Simulation summary

ordered W0.75Mo0.25Se2 (space group P-6m2) (+2.4% biaxial strain in the (0001) plane, other dimensions held) was studied in GFN1-xTB (tight binding) (remark: doubtful: it relaxed to a cell whose proportions differ from the given one's by over 8%; without LO-TO splitting), where its highest zone-center phonon equals 299 cm-1.